compound & case & functional & remark & harmonic wavenumber [cm-1] \\
\hline
alpha-cristobalite SiO$_2$ (101) surface carrying 4.9 × 10¹⁴ single silanols/cm² & band of the Si-O stretch of O bonded to Al and Si (mixed with the Al-O stretch of O bonded to Al and Si; one mode per cell) at the reacting site before the step Al-O-H* + HfCl4 → Al-O-HfCl3* + HCl (earlier: AlMe3 monomer binds at O-H and loses Me as CH4, then H2O replaces the grafted group's Me with OH, releasing CH4 (twice)), computational cell 1.6 nm² in area & rev-vdW-DF2 & such values missed their lab check in r2SCAN+rVV10 & 1080 \\